{"formula": "CSi7", "sg": "R3, No. 146", "case": "-1.5% uniaxial strain along [11-20]", "xc": "PBE", "density of states within about 0.2 eV of the Fermi energy [states/eV per atom]": 0.142, "strain energy [meV per atom]": 1.895, "uniaxial stress σ (positive in tension) [GPa]": -2.536}